PBE run on AgK₂P in Cmcm finished: density ρ = 3.10 g/cc, energy relative to competing phases = -37 meV/atom, E_coh = 2.30 eV atom⁻¹
r2SCAN+rVV10 run on BiRbP₂S₆ in P2₁ finished: density ρ = 3.66 g/cc, E_coh = 3.53 eV atom⁻¹
r2SCAN+rVV10 run on Na2Ga2SiS6 in Fdd2 finished: density ρ = 2.73 g/cc, E_coh = 3.90 eV atom⁻¹ [experiment: density = 2.662 g/cm³ (orthorhombic, calculated from X-ray cell)]
PBE run on δ′-LiAl3 in Pm-3m finished: density ρ = 2.24 g/cc, energy relative to competing phases = -6 meV/atom, E_coh = 3.07 eV atom⁻¹, density of states at the Fermi energy = 0.33 per eV per atom
r2SCAN+rVV10 run on potassium vanadium trifluoride (KVF₃) in I4/mcm finished: density ρ = 3.54 g/cc, energy relative to competing phases = -24 meV/atom, E_coh = 4.83 eV atom⁻¹
r2SCAN+D4 run on Bi3Al2Te3I2Br7 in Cm finished: density ρ = 4.93 g/cc, energy relative to competing phases = 23 meV/atom
PBE run on cesium cadmium tribromide (CsCdBr₃) in Pm-3m finished: density ρ = 4.55 g/cc, energy relative to competing phases = 33 meV/atom, E_coh = 2.37 eV atom⁻¹ [experiment: CsCdBr3 (hexagonal, P63/mmc): density = 4.77 g/cm³]
r2SCAN+rVV10 run on Be₁₂OsLa in Fm-3c finished: density ρ = 4.67 g/cc, energy relative to competing phases = 218 meV/atom, E_coh = 4.23 eV atom⁻¹, density of states at the Fermi energy = 0.46 per eV per atom
r2SCAN run on LaScB₂O₆ in C2 finished: density ρ = 4.27 g/cc, energy relative to competing phases = 49 meV/atom, E_coh = 7.00 eV atom⁻¹
r2SCAN+rVV10 run on AlSCl in R3m finished: density ρ = 2.57 g/cc, energy relative to competing phases = 54 meV/atom, E_coh = 4.18 eV atom⁻¹ [experiment: AlSCl (orthorhombic): density = 1.87 g/cm³]
r2SCAN run on double perovskite CoSr₂TeO₆ finished: density ρ = 6.05 g/cc, energy relative to competing phases = 12 meV/atom, E_coh = 4.90 eV atom⁻¹
r2SCAN run on LiEuAlH6 in F-43m finished: density ρ = 3.31 g/cc, energy relative to competing phases = 26 meV/atom, E_coh = 2.77 eV atom⁻¹
r2SCAN run on Na₄Cs₂Te₃ in I4/mmm finished: density ρ = 3.62 g/cc, energy relative to competing phases = 4 meV/atom, E_coh = 2.58 eV atom⁻¹
r2SCAN+U run on SnCrK₂F₆ in I4/mmm finished: density ρ = 3.49 g/cc, energy relative to competing phases = 187 meV/atom
r2SCAN+D4 run on Bi₅Se₂S₃I₅ in Cm finished: density ρ = 6.29 g/cc, energy relative to competing phases = 27 meV/atom
r2SCAN run on ZnYCsSe₃ in Cmcm finished: density ρ = 4.75 g/cc, energy relative to competing phases = -32 meV/atom, E_coh = 3.98 eV atom⁻¹ [experiment: density = 4.864 g/cm³ (orthorhombic, 153 K, calculated from lattice parameters, X-ray)]
PBE run on LiBeBH₆ in Cc finished: density ρ = 0.64 g/cc, energy relative to competing phases = 55 meV/atom, E_coh = 2.99 eV atom⁻¹
r2SCAN+U run on Ca4Mn4ScO11 in P1 finished: density ρ = 4.27 g/cc, energy relative to competing phases = 62 meV/atom
PBE run on Cr₂FeTe₄ in C2/m finished: density ρ = 6.98 g/cc, energy relative to competing phases = 71 meV/atom, E_coh = 3.37 eV atom⁻¹, density of states at the Fermi energy = 0.61 per eV per atom
r2SCAN run on Dy₂SiTe in Fd-3m finished: density ρ = 7.30 g/cc, density of states at the Fermi energy = 0.119 per eV per atom
r2SCAN+rVV10 run on CuLaO₂Br in Cmcm finished: density ρ = 5.54 g/cc, energy relative to competing phases = 74 meV/atom, E_coh = 5.35 eV atom⁻¹
r2SCAN+U+rVV10 run on MoTl₃Cl₅ in C2 finished: density ρ = 5.63 g/cc, energy relative to competing phases = 74 meV/atom
r2SCAN run on alpha-titanium(II) oxide in C2/m finished: density ρ = 4.96 g/cc, energy relative to competing phases = 56 meV/atom, E_coh = 6.51 eV atom⁻¹, density of states at the Fermi energy = 0.21 per eV per atom [experiment: density = 4.93 g/cm³ (α, monoclinic, theoretical density); TiO (phase not stated): cohesive energy = 1238.8 kJ/mol (standard enthalpy of atomisation at 298 K)]
r2SCAN run on CuCeLiP₂ in P3m1 finished: density ρ = 4.99 g/cc, energy relative to competing phases = 32 meV/atom, E_coh = 4.23 eV atom⁻¹
r2SCAN run on chromium(II) hydride (CrH₂) in I4/mmm finished: density ρ = 4.45 g/cc, E_coh = 2.72 eV atom⁻¹, density of states at the Fermi energy = 0.18 per eV per atom
r2SCAN+rVV10 run on Mg2Al2Se3S2 in P-3m1 finished: density ρ = 3.39 g/cc, energy relative to competing phases = 1 meV/atom, E_coh = 4.14 eV atom⁻¹
PBE run on ThNdAs₂S₂ in P4mm finished: density ρ = 7.22 g/cc, energy relative to competing phases = -28 meV/atom, density of states at the Fermi energy = 0.26 per eV per atom
r2SCAN run on DyLiSe₂ in R-3m finished: density ρ = 5.88 g/cc, energy relative to competing phases = -54 meV/atom
r2SCAN+U run on SrNdCrO4 in I4mm finished: density ρ = 6.35 g/cc, energy relative to competing phases = -16 meV/atom
PBE run on Eu₃S₂F₄ in I4/mmm finished: density ρ = 6.29 g/cc, energy relative to competing phases = -88 meV/atom, E_coh = 4.94 eV atom⁻¹, density of states at the Fermi energy = 1.52 per eV per atom
r2SCAN+U run on cobaltic fluoride (CoF₃) in Immm finished: density ρ = 3.82 g/cc [experiment: CoF3 (phase not stated): density = 3.88 g/cm³ (hexagonal crystals)]
r2SCAN run on GdNa₃Br₆ in R-3 finished: density ρ = 3.70 g/cc, energy relative to competing phases = 12 meV/atom, E_coh = 3.45 eV atom⁻¹